BaSrCaRuO6 (F-43m, no. 216) by r²SCAN+rVV10 (remark: not the ground state) → atomic volume 14.0 Å³/atom
Sc2BiSe (Pmmn) by HSE → Debye characteristic temperature from elastic data 296.0 K
C14H10N4S4 (C2/m, no. 12) by r²SCAN+D3(BJ) → theoretical density 1.735 g/cm^3, mean NN distance 1.203 angstrom, length of lattice vector a 27.46 angstrom, b-axis length 3.237 angstrom, c lattice constant 7.935 angstrom, conventional-cell β 100.2 °
CaMgTi4O10 (Amm2, no. 38), -0.5% uniaxial strain along [001] by DD-r²SCANH → theoretical lowest direct band-gap energy E_dir 6.158 eV
WSn2 (Fddd, no. 70) by r²SCAN+rVV10 → electronic density of states near the Fermi level (within about 0.4 eV) 0.401 states/eV per atom
IAtCl2 (P-1) by HSE06+D3 → theoretical band gap 1.49 eV
GaAl6Sb4As3 (R3m, no. 160), +3% biaxial strain in the (0001) plane, other dimensions held by HSE → theoretical band gap 0.78 eV
K2BaMnV2O8 (P-3m1), -2% biaxial strain in the (11-20) plane by HSE → magnetic moment 0.36 μB/atom
elpasolite Cs2NaYBr6 (Fm-3m), -0.8% biaxial strain in the (001) plane by GGA-PBEsol → theoretical density 4.080 g/cm^3, mean NN distance 2.992 angstrom, shortest bond length from Cs to its first coordination sphere 3.936 angstrom, maximum distance from Cs to its first-shell neighbors 3.959 angstrom, perpendicular strain ε⊥ along the (001) normal 0.354 %; vs experiment: Cs2NaYBr6 (Fm-3m): density = 3.9 g/cm³ (Ce-doped)
MgNi5 (Cmmm) by optPBE-vdW → electronic density of states near the Fermi level (within about 0.2 eV) 1.248 states/eV per atom, spin polarization ratio near the Fermi energy -59.16 %, maximum local spin moment 0.405 Bohr magnetons
NaUO4 (R-3m), +1.2% biaxial strain in the (0001) plane by r²SCAN → electronic density of states near the Fermi level (within about 0.2 eV) 0.384 states/eV per atom, E(ε) − E(0) 3.454 meV/atom, average in-plane normal stress (+ tensile, − compressive) 3.336 GPa
Pd5PbAs (P4/mmm), -1.6% biaxial strain in the (001) plane by LDA → atomic volume 15.8 Å³/atom